Simulation summary

Si-doped wurtzite AlN with Si on 6.25% of cation sites and charge-compensating vacancies on 2.08% of cation sites, (0001) film, -3% epitaxial strain, one Al44Si3N48 SQS supercell
functional: DFT (LDA)
remark: the same calculation in r2SCAN+rVV10 missed its lab check
optical permittivity perpendicular to c: 4.42
optical permittivity along c: 4.71

wurtzite GaN alloyed with Sc at 8.33% of the cation sites, (0001) film, -2% epitaxial strain, one Ga44Sc4N48 SQS supercell
functional: DFT (LDA)
remark: the same calculation in r2SCAN+rVV10 missed its lab check
optical permittivity perpendicular to c: 5.67
optical permittivity along c: 5.98

wurtzite AlN alloyed with Mg and Ta at 25% and 12.5% of the cation sites, respectively, σ = 0, single SQS configuration, Al30Mg12Ta6N48
functional: DFT (LDA)
remark: the same calculation in r2SCAN+rVV10 missed its lab check
optical permittivity perpendicular to c: 5.13
optical permittivity along c: 5.57

wurtzite AlN alloyed with Mg and Mo at 25% and 8.33% of the cation sites, respectively, σ = 0, single SQS configuration, Al32Mg12Mo4N48
functional: hybrid DFT (HSE06)
remark: the same calculation in r2SCAN+rVV10 missed its lab check
optical permittivity perpendicular to c: 4.80
optical permittivity along c: 5.03

wurtzite ZnO alloyed with Mg at 4.17% of the cation sites, σ = 0, single SQS configuration, Zn46Mg2O48
functional: DFT (LDA)
remark: the same calculation in r2SCAN+rVV10 missed its lab check
optical permittivity perpendicular to c: 4.87
optical permittivity along c: 4.93

wurtzite GaN alloyed with B at 4.17% of the cation sites, σ = 0, single SQS configuration, Ga46B2N48
functional: DFT (LDA)
remark: the same calculation in r2SCAN+rVV10 missed its lab check
optical permittivity perpendicular to c: 5.64
optical permittivity along c: 5.82

Zn,O-codoped wurtzite Al0.75Sc0.25N with 2.08% of the cation sites occupied by Zn and 2.08% of the anion sites by O, σ = 0, single SQS configuration, Al35Sc12ZnN47O
functional: DFT (LDA)
remark: the same calculation in r2SCAN+rVV10 missed its lab check
optical permittivity perpendicular to c: 5.15
optical permittivity along c: 5.39

wurtzite ZnO with Mg on 66.7% of the cation sites, (0001) film at 0% biaxial strain, one quasi-random Mg32Zn16O48 cell
functional: DFT (PBEsol)
remark: the same calculation in r2SCAN+rVV10 missed its lab check
optical permittivity perpendicular to c: 3.48
optical permittivity along c: 3.57

wurtzite Ga0.75Sc0.25N alloyed with Y at 8.33% of the cation sites, σ = 0, single SQS configuration, Ga32Sc12Y4N48
functional: hybrid DFT (HSE06)
remark: the same calculation in r2SCAN+rVV10 missed its lab check
optical permittivity perpendicular to c: 5.43
optical permittivity along c: 5.54

wurtzite AlN alloyed with Mg and Ta at 25% and 12.5% of the cation sites, respectively, (0001) film, -3% epitaxial strain, one Al30Mg12Ta6N48 SQS supercell
functional: DFT (LDA)
remark: the same calculation in r2SCAN+rVV10 missed its lab check
optical permittivity perpendicular to c: 5.14
optical permittivity along c: 5.56

wurtzite AlN with Hf on 6.25% of the cation sites and compensating vacancies on 2.08% of the cation sites, (0001) film at -3% biaxial strain, one quasi-random Al44Hf3N48 cell
functional: DFT (PBEsol)
remark: the same calculation in r2SCAN+rVV10 missed its lab check
optical permittivity perpendicular to c: 4.75
optical permittivity along c: 5.03

wurtzite AlN with Y on 8.33% of the cation sites, (0001) film at -2% biaxial strain, one quasi-random Al44Y4N48 cell
functional: DFT (PBEsol)
remark: the same calculation in r2SCAN+rVV10 missed its lab check
optical permittivity perpendicular to c: 4.82
optical permittivity along c: 5.05

wurtzite Ga0.75Sc0.25N alloyed with Lu at 2.08% of the cation sites, σ = 0, single SQS configuration, Ga35Sc12LuN48
functional: r²SCAN+rVV10
remark: this method missed its lab check
optical permittivity perpendicular to c: 5.71
optical permittivity along c: 5.85

wurtzite Al0.67Sc0.33N alloyed with B at 16.7% of the cation sites, (0001) film, -1% epitaxial strain, one Al24Sc16B8N48 SQS supercell
functional: DFT (r2SCAN)
remark: the same calculation in r2SCAN+rVV10 missed its lab check
optical permittivity perpendicular to c: 5.27
optical permittivity along c: 5.35

wurtzite GaN with Y on 16.7% of the cation sites, (0001) film at +1% biaxial strain, one quasi-random Ga40Y8N48 cell
functional: DFT (LDA)
remark: the same calculation in r2SCAN+rVV10 missed its lab check
optical permittivity perpendicular to c: 6.19
optical permittivity along c: 6.24

wurtzite-structure GaN with 6.25% anion-site occupancy by oxygen and 2.08% charge-compensating metal-site vacancies, relaxed lattice, Ga47N45O3 simulation cell
functional: DFT (PBEsol)
remark: the same calculation in r2SCAN+rVV10 missed its lab check
optical permittivity perpendicular to c: 5.70
optical permittivity along c: 5.88

wurtzite-structure Al0.75Sc0.25N with 6.25% anion-site occupancy by oxygen and 2.08% charge-compensating metal-site vacancies, (0001) film, -1% epitaxial strain, one Al35Sc12N45O3 SQS supercell
functional: DFT (PBEsol)
remark: the same calculation in r2SCAN+rVV10 missed its lab check
optical permittivity perpendicular to c: 5.04
optical permittivity along c: 5.24

wurtzite Ga0.75Sc0.25N alloyed with Y at 16.7% of the cation sites, σ = 0, single SQS configuration, Ga28Sc12Y8N48
functional: DFT (PBEsol)
remark: the same calculation in r2SCAN+rVV10 missed its lab check
optical permittivity perpendicular to c: 6.48
optical permittivity along c: 6.66

Zr-doped wurtzite AlN with Zr on 6.25% of cation sites and charge-compensating vacancies on 2.08% of cation sites, (0001) film, +1% epitaxial strain, one Al44Zr3N48 SQS supercell
functional: r²SCAN+rVV10
remark: this method missed its lab check
optical permittivity perpendicular to c: 4.47
optical permittivity along c: 4.68

wurtzite AlN alloyed with Lu at 8.33% of the cation sites, σ = 0, single SQS configuration, Al44Lu4N48
functional: DFT (PBEsol)
remark: the same calculation in r2SCAN+rVV10 missed its lab check
optical permittivity perpendicular to c: 4.80
optical permittivity along c: 5.03

wurtzite AlN alloyed with B at 25% of the cation sites, σ = 0, single SQS configuration, Al36B12N48
functional: DFT (LDA)
remark: the same calculation in r2SCAN+rVV10 missed its lab check
optical permittivity perpendicular to c: 4.65
optical permittivity along c: 4.89

wurtzite AlN alloyed with Ca and Ge at 12.5% and 12.5% of the cation sites, respectively, σ = 0, single SQS configuration, Al36Ca6Ge6N48
functional: hybrid DFT (HSE06)
remark: the same calculation in r2SCAN+rVV10 missed its lab check
optical permittivity perpendicular to c: 4.42
optical permittivity along c: 4.54

wurtzite Al0.67Sc0.33N with La on 8.33% of the cation sites, (0001) film at -3% biaxial strain, one quasi-random Al28Sc16La4N48 cell
functional: r²SCAN+rVV10
remark: this method missed its lab check
optical permittivity perpendicular to c: 5.49
optical permittivity along c: 5.59

wurtzite AlN alloyed with B at 16.7% of the cation sites, (0001) film, 0% epitaxial strain, one Al40B8N48 SQS supercell
functional: r²SCAN+rVV10
remark: this method missed its lab check
optical permittivity perpendicular to c: 4.34
optical permittivity along c: 4.52